DFT results

Formula & Case & Method & Remark & Result \\
\hline
imidazole adsorbed on TiN(111), with a full layer of O in the places of the next N & coverage 1.08 per nm², intact & r²SCAN+rVV10 & an idealized termination; a bond of the surface opens & shortest adsorbate–surface N–Ti distance 2.09 Å; largest change in C-N bond length on adsorption -0.018 Å \\
Ti(NMe2)4 adsorbed on hydroxylated anatase TiO2(001), with 4.7 terminal OH per nm² & coverage 0.78 per nm², intact & r²SCAN+rVV10 & the real surface's reconstruction is left out; at best metastable, as a reacted form is lower in r2SCAN+rVV10 & shortest adsorbate–surface N–Ti distance 2.12 Å; shortest adsorbate–surface Ti–O distance 2.01 Å; largest change in Ti-N bond length on adsorption 0.245 Å; largest change in C-N bond length on adsorption 0.032 Å; largest change in C-H bond length on adsorption -0.018 Å \\